tausonite (strontium titanate), titanium-site iron (Fe_Ti), 1 in 8 by DFT-PBEsol -> lattice constant a 3.884 Å, mean distance from the doped site to its 6 nearest neighbours 1.920 Å, change in volume per atom -0.908 %
Ca3SnSe4 in Pmmm, neutral fluorine interstitial (F_i), 32-atom cell, from the pure elements by SevenNet-0+D3(BJ) (machine-learned potential) -> formation energy -3.25 eV
CdZnSnGeO6 in R3 by DFT-PBEsol -> electron effective mass 0.19 m_e
aluminum antimonide (AlSb), (100)-cut slab, about 14 Å thick by DFT (LDA) -> work function 4.34 eV
NbRu2Al in P4/mmm, (110) facet, 4.3 Å film by MS2 -> density of states within about 0.2 eV of the Fermi level 0.847 states/eV per atom
Sc3AlO6 in R3 by DFT-PBEsol -> formation energy -3.47 eV/atom
In7AlP2As6 in Pm by MACE-MPA-0 (machine-learned potential) -> shear modulus (Hill average) 23.78 GPa, Young's modulus (Hill average) 62.87 GPa
TiV4Si3 in I4/mcm, (101) surface, 6.3 Å film by DFT-PBE -> mean distance to the nearest neighbour 2.468 Å, distance between the film's outermost nuclei 5.059 Å, shortest distance between two atoms 2.428 Å